[rev-vdW-DF2//r²SCAN+rVV10] AlEt3 adsorbed on α-cristobalite SiO2(101) with 4.9 Si-CH3 per nm², coverage 0.61 per nm², intact (remark: not checked against measurements; counts from the monomer, though the vapour can be largely dimers): adsorption energy (negative if bound) = -0.54 eV